Computed values

Crystal; Space group; Case; Theory; Remark; Result
SrMg4AgZn2; R-3m; neutral zinc interstitial, 32 atoms/cell; BLYP; -; average DOS within approximately ±0.4 eV of the Fermi level 0.425 states/eV per atom
SnGe4SiN8; F-43m; neutral vacant nitrogen site (next to 3 Ge and 1 Sn), 28 atoms/cell; r2SCAN; -; "mean radial displacement of the defect's first coordination shell (positive outward) -0.029 Å; maximum atomic displacement in the host lattice 0.343 Å"
CaMoO3; Pnma; -; PBEsol+DMFT; -; "largest lasting magnetic moment of any d shell in the paramagnetic regime 0.820 μB; highest instantaneous on-site magnetic moment of the d electrons 1.858 μB"
CaNbRh2; P4/mmm; (110) face, 6.7 Å thick film; PBEsol; -; γ_surf 1.49 J/m2
BaSrSe2O8; R-3; nitrogen-on-oxygen substitution (4-fold site), doped with 12.5% nitrogen; rMGGAC; -; "total spin magnetic moment of the cell 0.999 μB; largest single-site spin moment (m_max) 0.597 μB"
AcOBr; P4/nmm; (101) surface, 11.1 Å film; r2SCAN; -; γ_surf 0.84 J/m2
Sc3Ir2Cu; Cmmm; (100) face, 4.6 Å thick film; r2SCAN+SOC; doubtful: it includes the strain energy of another functional's geometry; γ_surf 1.55 J/m2
TaCo2Ni; I-4m2; (100) face, 5.4 Å thick film; vdW-DF-cx; doubtful: it includes the strain energy of another functional's geometry; γ_surf 3.49 J/m2
KNaTa2O6; P4/mmm; -; HSE06; doubtful: two programs disagree under PBEsol; ΔEf -2.76 eV atom⁻¹
ordered SrMg0.5Zn0.5; P4/mmm; (110) face, 8.2 Å thick film; HSE06; doubtful: it includes the strain energy of another functional's geometry; γ_surf 0.51 J/m2
Zr3SnN; Cmcm; -; PET-OMAD-S (machine-learned potential); -; K0 132 GPa
InAl3P3Sb; R3m; magnesium-on-aluminum substitution (next to 4 P), 1 in every 12 substituted; SevenNet-l3i5 (machine-learned potential); -; ΔE_sub 0.09 eV